Calculated properties

GGA-PBEsol run on ordered Mg0.125Cd0.875S0.125Se0.875 (space group P3m1, trigonal), -1.5% equibiaxial strain in (0001) finished: lowest zone-centre optic mode frequency (negative when imaginary) = 16.58 cm⁻¹
HSE03+SOC run on AgCuSe4SiZn (space group I-4, tetragonal) finished: elastic modulus C13 = 48.94 GPa, elastic modulus C33 = 80.69 GPa, elastic modulus C44 = 30.41 GPa, ν_H = 0.326, longitudinal wave speed c_L in a polycrystal = 4.162 km/s, v_t (polycrystal) = 2.114 km/s
HSE06 hybrid DFT run on Al2BiLaO6 (space group Imm2, orthorhombic), +1.5% uniaxial strain parallel to [100] finished: calculated energy gap = 4.81 eV
HSE12 run on AlGaS2Se (space group Cm, monoclinic), +1% equibiaxial strain in (100) finished: calculated lowest direct bandgap = 3.429 eV, strain energy per atom = 1.261 meV per atom, mean in-plane stress σ_∥ (positive = tensile) = 0.853 GPa
rVV10 run on Hf4SSe5Te2 (space group Pm) finished: E_f = -1.02 eV atom⁻¹
PET-MAD-S 1.6 (machine-learned potential) run on ordered Ge0.5Si3.5C (space group R3m, rhombohedral), -1% equibiaxial strain in (0001) (remark: without LO-TO splitting) finished: maximum zone-center phonon frequency (no LO-TO splitting) = 767 cm⁻¹
r2SCAN meta-GGA run on Ca2Pb (space group Fm-3m) finished: lowest zone-centre optic mode frequency (negative when imaginary) = 130.1 cm⁻¹, mean κ_lat (T = 300 K) = 4.274 W/mK, Tr(κ_L)/3 at 300 K with zero isotopic mass variance = 4.329 W/mK
r2SCAN meta-GGA run on Cu2Ni (space group C2/m, monoclinic) finished: lowest zone-centre optic mode frequency (negative when imaginary) = 156.1 cm⁻¹
GGA-PBEsol run on Al4P3As (space group I-42m), +1.2% uniaxial strain along [001] finished: strain energy per atom = 0.746 meV per atom, uniaxial tensile stress (negative in compression) = 0.983 GPa
rev-vdW-DF2 run on AsGaSSi (space group P3m1, trigonal) finished: lowest zone-centre optic mode frequency (negative when imaginary) = 69.50 cm⁻¹
r2SCAN meta-GGA run on kagome-staircase nickel orthovanadate finished: E_f = -1.97 eV atom⁻¹
PET-MAD-S 1.6 (machine-learned potential) run on Al3LaMg4 (space group P4/mmm, tetragonal) finished: elastic modulus C44 = 33.37 GPa, ν_H = 0.274, longitudinal wave speed c_L in a polycrystal = 5.566 km/s, v_t (polycrystal) = 3.105 km/s, elastic Debye temperature θ_D = 357.2 K